Calculated properties

r2SCAN run on AlInGa₂N₂As₂ in Pm, no. 6 finished: mean distance from In to its 2 nearest neighbours = 2.179 Å, mean distance from Al to its 2 nearest neighbours = 2.035 Å